Simulation summary

compound & case & functional & remark & result \\
\hline
N DB with three Ga back bonds near the Si₃N₄/GaN interfaces on the polar faces & 0.8 Å into the GaN from interface 2, the N face, (000-1), of GaN against Si3N4, total charge 0, reaction: N• + H2 → N-H + H & r2SCAN+rVV10 & one path at one site in one model; the released atom ends up bonded, not free; not checked against measurements & energy of the transition state with respect to the neutral dangling bond plus free H₂ 0.46 eV; total-energy change from separated reactants to separated products -0.21 eV \\
near-interface Ga dangling bond backed by three N, SiO₂ on GaN(11̄00) & 0.7 Å into the GaN from interface 2, total charge 0, reaction: Ga• + H2 → Ga-H + H & DFT (r2SCAN) & one path at one site in one model; a doubtful saddle; no saddle lies above both ends; not checked against measurements & energy of the transition state with respect to the neutral dangling bond plus free H₂ 1.30 eV \\
a Ge dangling bond (backed by two Ge and one Si) near the interface of SiO2 on relaxed Si0.25Ge0.75(001) & 0.5 Å into the Si0.25Ge0.75 from interface 2, total charge 0, reaction: Ge• + H2 → Ge-H + H & DFT (r2SCAN) & one path at one site in one model; the released atom ends up bonded, not free; more than one step, with one saddle converged; the same calculation in HSE06 missed its lab check & energy of the transition state with respect to the neutral dangling bond plus free H₂ 1.42 eV \\
unsaturated bond on a Ga atom bonded to three N atoms, close to the interface of Si₃N₄ on the polar faces of Al₀.₂₅Ga₀.₇₅N & 0.6 Å into the Al0.25Ga0.75N from interface 1, the metal face, (0001), of Al0.25Ga0.75N against Si3N4, total charge 0, reaction: Ga• + H2 → Ga-H + H & RPBE & one path at one site in one model; the released atom ends up bonded, not free; an end point may not be fully relaxed; more than one step, with one saddle converged; not checked against measurements & energy of the transition state with respect to the neutral dangling bond plus free H₂ 1.40 eV \\
Si dangling bond back-bonded to three C atoms near the SiO₂/4H-SiC(11̄00) interface & 0.2 Å into the 4H-SiC from interface 1, total charge 0, reaction: Si• + H2 → Si-H + H & RPBE & one path at one site in one model; a doubtful saddle; no saddle lies above both ends; the same calculation in HSE06 missed its lab check & energy of the transition state with respect to the neutral dangling bond plus free H₂ 1.32 eV \\
N DB with three Ga back bonds near the Al₂O₃/(0001) GaN interface & 1.1 Å into the GaN from interface 2, the N face, (000-1), of GaN against Al2O3, total charge 0, reaction: among the atoms of N• + H2, a step that breaks N-H and forms N-H & RPBE & one path at one site in one model; a more direct path may be much lower; not checked against measurements & energy of the transition state with respect to the neutral dangling bond plus free H₂ 1.28 eV \\
As dangling bond (backed by two Ga and one As) near the interface of Al2O3 on As-terminated GaAs(001) & 1.2 Å into the GaAs from interface 1, the upper As-terminated (001) face of GaAs against Al2O3, total charge 0, reaction: As• + H2 → As-H + H & LC-ωPBE & one path at one site in one model; the dangling bond's spin starts on another atom; a route with other bond changes is lower; the released atom ends up bonded, not free; not checked against measurements & energy of the transition state with respect to the neutral dangling bond plus free H₂ 0.37 eV \\
N DB with three Ga back bonds near the Al₂SiO₅/(0001) GaN interface & 1.1 Å into the GaN from interface 2, the N face, (000-1), of GaN against Al2SiO5, total charge 0, reaction: among the atoms of N• + H2, a step that breaks N-H and forms N-H & r2SCAN+rVV10 & one path at one site in one model; a more direct path may be much lower; not checked against measurements & energy of the transition state with respect to the neutral dangling bond plus free H₂ 0.72 eV \\
As dangling bond with one As, one Ga and one In back-bond near the Al₂O₃/As-terminated In₀.₅Ga₀.₅As(001) interface & 1.4 Å into the In0.5Ga0.5As from interface 2, the lower As-terminated (001) face of In0.5Ga0.5As against Al2O3, total charge 0, reaction: As• + H2 → As-H + H & DFT (r2SCAN) & one path at one site in one model; a route with other bond changes is lower; the released atom ends up bonded, not free; a doubtful saddle; no saddle lies above both ends; not checked against measurements & energy of the transition state with respect to the neutral dangling bond plus free H₂ 0.49 eV \\
undercoordinated Si atom with three Si neighbours near the interface of a HfO₂/SiO₂ stack on Si(001) & 0.6 Å into the Si from interface 4, the lower (001) face of Si against SiO2, total charge 0, reaction: Si• + H2 → Si-H + H & LC-ωPBE & one path at one site in one model; the released atom ends up bonded, not free; an end point may not be fully relaxed; more than one step, with one saddle converged; the same calculation in HSE06 missed its lab check & energy of the transition state with respect to the neutral dangling bond plus free H₂ 1.35 eV \\
Si₂Ge≡Si• centre near the HfO₂/SiO₂/Si₀.₇₅Ge₀.₂₅(001) interface, Si₀.₇₅Ge₀.₂₅ pseudomorphically strained to Si & 0.4 Å into the Si0.75Ge0.25 from interface 1, the upper (001) face of Si0.75Ge0.25 against SiO2, total charge 0, reaction: Si• + H2 → Si-H + H & DFT (r2SCAN) & one path at one site in one model; the released atom ends up bonded, not free; a higher saddle may be missing; the same calculation in HSE06 missed its lab check & energy of the transition state with respect to the neutral dangling bond plus free H₂ 1.14 eV \\